Computed values

F_S in Mg2SnS4 (magnesium tin sulfide) [Pnma] (site 8d at 0.17 0.5 0.24) was studied in r2SCAN with HSE06 band edges (remark: further charges may be stable), where its emission linewidth at 300 K for hole capture by the -1 charge state equals 0.47 eV.
Within r2SCAN with HSE06 band edges, O_i in inverse spinel MgGa2O4 [Imma] (remark: further charges may be stable) is found to have a PL band width W(300 K) for electron capture by the +1 state of 0.74 eV.